Calculated properties

monoclinic ZrO2, F interstitial adjacent to N incorporated on the O sublattice, charge -1, spin 1/2, on the O site with 3 Zr at a mean 2.09 Å, about C1 symmetry, nucleus: Zr with 7 O at 2.05 to 2.29 Å, 4.4 Å from the atom with the most spin | DD-PBE0 on HSE06 geometries (remark: this charge is never the stable one; the isotropic part is numerically unsure by about 3 MHz; the isotropic part lacks core polarization) | a_iso(⁹¹Zr): -5.71 MHz